First-principles data

Q: What does PBE0-D3(BJ)/SMD//B3LYP-D4 give for NH$_3$-mediated Ge–Si bond hydrolysis in Ge(SiH$_3$)(OH)$_2$–SiH$_3$ (SiGe cluster model) in water (plus 3 explicit H2O, etchant conc. 1 M, proceeding directly with no adduct on a path other than the lowest found) (remark: this method missed its lab check; ωB97M-V's barriers for Ge and SiGe are far above those from measured etch rates)?
A: The free energy of activation ΔG$_{act}$ (25 °C, max. rise from reactants or any prior minimum) is 103.3 kJ mol⁻¹.

Task: estimate the ωB97M-V/SMD//B3LYP-D4 result for the transition state in the aqueous cleavage of the Si-H bond of SiH2(SiH3)-H (a cluster model of silicon) by water (3 further explicit waters, in pure water, direct path with no adduct; at this point: Si-O forms, Si-H breaks and 4 H transfers).
Answer: Wiberg bond index (WBI) for the Si-H bond to the departing group 0.58, charge of the central Si in Knizia's intrinsic atomic orbital scheme 0.62 e, IAO charge on the leaving H -0.32 e and bond order (Wiberg) of the nascent Si–O bond 0.44